Calculated properties

PbTiAs2O8 (space group P-3) (on the lattice of BaTiAs2O8) was studied in DFT-PBEsol, where its mean distance to the nearest neighbour equals 1.834 Å and its mean distance from the Pb site to its 12 nearest neighbours equals 2.995 Å.
NbRu5CuAl5 (space group I-4m2) was studied in DFT-PBEsol, where its bulk modulus equals 211 GPa.
Sr2LuFeO6 (space group Fm-3m) was studied in r2SCAN+SOC, where its largest spin moment on one atom equals 2.567 μB and its largest orbital moment on one atom, in size equals 0.009 μB.
Within r2SCAN-L, Sn2Cd2SeTe3 (space group I4/mmm) (remark: doubtful: it includes the strain energy of another functional's geometry) is found to have a formation energy of -0.36 eV per atom.
Sc2FeCo3 (space group R-3m) was studied in TASK, where its magnetic moment equals 0.82 μB per atom.
BaLa2FeS5 (space group I4/mcm) (spins alternating (101) planes) was studied in vdW-DF (remark: doubtful: it includes the strain energy of another functional's geometry), where its energy relative to the ferromagnetic start equals 113.2 meV per Fe atom.
Within r2SCAN+rVV10, TiSnPtTe6 (space group Cm) (-1.2% biaxial strain in the (010) plane) is found to have a density of states within about 0.2 eV of the Fermi level of 0.179 states/eV per atom, an energy relative to the unstrained cell of 1.643 meV/atom and a mean in-plane stress, positive in tension of -0.730 GPa.
Within MACE-MPA-0+D3(BJ) (machine-learned potential), C6H16Cu2N2O12 (space group P-1) (at 0.5 GPa) is found to have a lowest optical phonon at the zone centre (negative if imaginary) of 55.34 cm⁻¹.
Within hybrid DFT (HSE06), SnPbGe4Si10 (space group Amm2) (-0.75% biaxial strain in the (010) plane) is found to have a calculated smallest direct gap of 0.926 eV.
CSe2 (space group Pbcn) was studied in HSE06+D3 (remark: doubtful), where its electron effective mass equals 1.25 electron masses.
C6H10Cl4N4Sn (space group P-1) was studied in HSE06+D3, where its calculated smallest direct gap equals 2.572 eV.
Within TASK, La4BiAs2Te (space group P2/m) is found to have a density of states within about 0.4 eV of the Fermi level of 0.306 states/eV per atom.
Within optB88-vdW, C6F4I2 (space group P21/c) (at 1.5 GPa) is found to have a calculated smallest direct gap of 2.961 eV.
CH4N2S (space group P21212) was studied in r2SCAN+D3(BJ), where its calculated smallest direct gap equals 3.974 eV.
Li2CdSn (space group F-43m) was studied in DFT-PBEsol, where its Poisson's ratio (Hill average) equals 0.278.
CrMoRu6 (space group P-6m2) (+1% uniaxial strain along [11-20]) was studied in MACE-MPA-0 (machine-learned potential), where its volume equals 14.1 Å³ per atom.
Within DFT-PBEsol, Ni4In3Sn3 (space group P2/c) is found to have a volume of 17.7 Å³ per atom.
C12H12S4 (space group P21/c) (at 4 GPa) was studied in TASK, where its hole mass (harmonic mean over directions) equals 0.663 m_e.
Within WC, Zn6SSe2Te3 (space group Pm) is found to have a hole mass (harmonic mean over directions) of 0.208 m_e.
Al5NAs2Sb2 (space group Cm) (at 2 GPa) was studied in DFT (r2SCAN), where its reflectance at 589 nm equals 28.18 %, its refractive index at 589 nm equals 3.245, its extinction coefficient at 589 nm equals 0.229, its refractive index at 193 nm equals 1.473 and its extinction coefficient at 193 nm equals 2.471.
Within DFT (r2SCAN), NaNbWO6 (space group P-421m) (+0.5% biaxial strain in the (001) plane) is found to have a volume of 12.5 Å³ per atom.
SrMgSn2Se4 (space group Imma) (Imma order with 62% unlike pairs) was studied in DFT (r2SCAN), where its density equals 5.153 g/cm³, its mean distance to the nearest neighbour equals 2.937 Å, its lattice constant a equals 8.440 Å, its lattice constant b equals 11.97 Å and its lattice constant c equals 8.487 Å.
Within GLLB-SC, titanite-type CaGe2O5 (space group C2/c) is found to have an electron effective mass of 0.39 electron masses.
Within DFT (LDA), Ca2CoZnO6 (space group C2/m) (on the lattice of Ca2IrZnO6) is found to have a density of states within about 0.2 eV of the Fermi level of 0.575 states/eV per atom, a spin polarisation near the Fermi level of -93.82 % and a largest spin moment on one atom of 1.430 μB.